First-principles data

crystal	space group	method	N(E) within ~0.2 eV of EF [states/eV per atom]
Hf1 N3 Ti1 Zr1	#44	vdW-DF-C09	0.377